First-principles data

Calculations on the gas-phase protolysis In(CH3)3 + PH3 → In(CH3)2(PH2) + CH4 with ωB97M-V//ωB97X-D3(BJ) (remark: this method missed its lab check on activation energies) yield a H(TS) − H(separated reactants) at 298 K on the singlet (S = 0) surface of 116.8 kJ mol⁻¹.